[HSE] trigonal NbWSi3C5 (P3m1): density of states within about 0.4 eV of the Fermi energy = 0.224 states/eV per atom
[PBEsol+SOC] tetragonal FeIr3Rh12 (P4/mmm), Ag-on-Rh substitution (AgRh) (site 1 of 5), 8.33% Ag-doped: density of states within about 0.4 eV of the Fermi energy = 1.242 states/eV per atom, net μ_spin per cell = 3.787 μ_B, largest on-site spin moment = 3.059 μ_B, maximum absolute site-resolved orbital moment m_orb = 0.048 μ_B